formula, system, functional, remark, Bader charge of Ne [e], largest displacement of an atom of the glass [Å], strain energy of the glass [eV]
Y2Si2O7 glass, "one Ne atom, static geometry at the minimum-energy site of one simulation cell, centre 2.57 Å from the closest atom of the guest-free glass, closest contact Ne···O = 2.63 Å", r2SCAN+rVV10, a learned potential made the glass, -0.04, 0.07, 0.01
amorphous TiSi2O6, "one Ne atom, at one cell's bottleneck, in a ring of 3 Ti, 4 Si and 7 O atoms, centred 2.22 Å from the nearest atom of the undisturbed glass, closest contact Ne to O 2.40 Å, at the transition state", r2SCAN+rVV10, a learned potential made the glass, -0.03, 0.19, 0.13
Ta2O5 glass, "one Ne atom, static geometry at the minimum-energy site of one simulation cell, centre 2.38 Å from the closest atom of the guest-free glass, closest contact Ne···O = 2.49 Å", r2SCAN+rVV10, a learned potential made the glass, -0.03, 0.12, 0.03
SnO2 glass, "one Ne atom, static geometry at the minimum-energy site of one simulation cell, centre 2.35 Å from the closest atom of the guest-free glass, closest contact Ne···O = 2.45 Å", r2SCAN+rVV10, a learned potential made the glass, -0.05, 0.10, 0.08